r²SCAN+rVV10 run on c-ZrO2 finished: mass per unit volume = 6.25 g/cm³, E_hull (compound itself excluded from the hull) = 46 meV per atom, cohesive energy = 7.65 eV per atom [observed: density = 6.09 g/cm³ (cubic, theoretical (fully dense)); ZrO2 (monoclinic, P21/c): cohesive energy = 7.63 eV per atom (atomization enthalpy at 298 K, thermochemical cycle)]
r²SCAN+rVV10 run on CaScAu2 (Fm-3m) finished: computed energy gap = 0.00 eV
DFT-r2SCAN run on MgPt2Au (P2/m, monoclinic) finished: enthalpy of formation = -0.44 eV per atom
r²SCAN+rVV10 run on KLiO (Cmce, orthorhombic) finished: enthalpy of formation = -1.60 eV per atom
DFT-r2SCAN run on TiCuHg2 (I-4m2, tetragonal) finished: site magnetic moment (max.) = 0.89 Bohr magnetons, spontaneous magnetization = 0.00 T, unsigned degree of spin polarisation at EF = 0.0 %, energetic preference for ferromagnetism over the lowest-lying alternative ordering = -56 meV per magnetic atom
rev-vdW-DF2 run on Ba2LaN2 (R-3m, rhombohedral) finished: interlayer sliding barrier = 0.08 meV Å⁻², interlayer slip barrier (harder-to-shear interface if there are two) = 0.08 meV Å⁻²
HSE (33% exact exchange) run on GaN, doped with 10^15 cm⁻³ Mg, grown at 910 °C with anion share 1 finished: acceptor level EA = 0.461 eV
the study of a defect (r²SCAN, against HSE06's band edges) run on ZnIr2Se4 (Fd-3m, cubic), H interstitial finished: mid-gap defect formation energy in the most favourable chemical-potential limit = 1.99 eV
DFT-r2SCAN run on benitoite-type BaZrSi3O9 finished: cell volume per atom = 14.3 Å³ per atom
the study of a defect in HSE06 (on r²SCAN's structures) run on Na4SiO4 (C2/c), F on O's site finished: donor ionisation energy E_CBM − ED from the HSE06 hybrid functional = 0.58 eV, acceptor transition level of the defect above the valence band maximum (HSE06) = 4.33 eV, distance of the deepest charge transition level from the closer band edge, calculated with HSE06 = 0.58 eV
r²SCAN+D4 run on AlGeS (R-3m, rhombohedral), (0001) slab finished: ionization potential = 4.07 eV
PET-MAD, on a structure that it relaxed and DFT didn't run on Rh2Ga3 (P-3m1, trigonal), (01-11) slab finished: C adsorption energy from a machine-learned potential (structure relaxed with the same potential) = 3.33 eV, adsorption energy E_ads of CH3 (structure optimized and energy computed with a machine-learning interatomic potential) = 0.63 eV, ΔE_C* − ΔE_CH3* (ML potential, structure optimized with the same potential) = 2.70 eV